r2SCAN run on GaP (F-43m) with C on 3.12% of the P sites (7.7×10²⁰ cm⁻³), periodic array of neutral dopants, at the undoped r2SCAN lattice, no spin-orbit coupling (remark: the same calculation in HSE06 missed its lab check) finished: optical effective mass (undoped host with as many holes in rigid bands) = 0.456 m_e, unscreened plasma energy (undoped host with as many holes in rigid bands) = 1.53 eV
LAK on r2SCAN geometries run on Si3Ge:Sb (P-4m2, [Sb] = 1.9×10²⁰ cm⁻³, 1.56% of Ge sites), ordered alloy, periodic dopants in charge state q = 0, undoped lattice parameters from r2SCAN, w/o SOC (remark: the same calculation in HSE06 missed its lab check; the sampled k-points may miss some valleys) finished: optical effective mass (undoped host with as many electrons in jellium) = 0.444 m_e, unscreened plasma energy (undoped host with as many electrons in jellium) = 0.765 eV